Calculated properties

## Ir4Sb4Se3S (R3, No. 146), at the lattice parameters of Ir4Bi4Se3S
HSE06 results
theoretical bandgap: 1.83 eV

## SrAlPd2Ga (I-4m2, No. 119)
WC results
theoretical bandgap: 0.00 eV

## Ge3O4 (P21/c, No. 14), -0.75% uniaxial strain parallel to [001]
HSE06 results
theoretical bandgap: 3.26 eV

## Ca2Zn3S4Se (I-4m2, No. 119)
r²SCAN+D4 results
theoretical bandgap: 2.53 eV

## ZrGaZn2 (I4/mmm, No. 139), at the lattice parameters of ZrGaAl2
PBEsol results
theoretical bandgap: 0.00 eV

## Rh3In2S2 (R-3m)
r2SCAN results
theoretical bandgap: 0.00 eV

## Sn3S2Se2Te2 (P3m1), on the lattice of Pt3S2Se2Te2
HSE06+D3(BJ) results
remark: doubtful: it relaxed to a cell whose proportions differ from the given one's by over 8%
theoretical bandgap: 0.00 eV

## BaPb3O4 (I4mm, No. 107), +0.75% uniaxial strain parallel to [100]
MN15 results
theoretical bandgap: 4.21 eV

## Ba2MgSb2 (Cmc21)
DD-r²SCANH results
theoretical bandgap: 1.52 eV

## HfTi3S3Se5 (P3m1, No. 156)
r²SCAN+D3(BJ) results
theoretical bandgap: 0.00 eV

## Cd3Zn2Se2Te3 (Imm2, No. 44), biaxial ε∥ = -2%, (010) plane
r2SCAN results
theoretical bandgap: 1.02 eV

## KScS2 (P-3m1, No. 164)
PBEsol results
theoretical bandgap: 1.66 eV